We ran GGA-PBEsol on Zn3InAlSe6 (space group R3) and found that its transverse sound velocity vt of the polycrystalline aggregate is 2.112 km s⁻¹ and its Debye temperature (elastic) is 242.2 K. When Cr2Cu4Al5In3 (space group C2) is calculated with PET-OMat-S (machine-learned potential), the V/N is 16.9 Å³ per atom. We ran PET-OMat-S (machine-learned potential) on TiTaMoCo (space group Imm2) and found that its E_form is -0.09 eV per atom. We ran SOGGA on SrAgTeF (space group P4/nmm) and found that its computed VBM–CBM gap is 1.34 eV. When Ta2HfC (space group P63/mmc) (P = 15 GPa) is calculated with optB86b-vdW, the electronic density of states near the Fermi level (within about 0.2 eV) is 0.855 states/eV per atom. When La2FeAlO6 (space group C2/m) is calculated with GGA-PBEsol, the E_form is -2.94 eV per atom. When Ca4Se3 (space group R-3m) ((11-20) biaxial strain, ε = +1.5%) is calculated with PET-OMAD-S (machine-learned potential), the strain-induced change in total energy is 2.880 meV per atom and the average in-plane stress (tensile positive) is 1.128 GPa. We ran r²SCAN on Co2Ni3Al3 (space group P4/mmm) and found that its V/N is 11.3 Å³ per atom.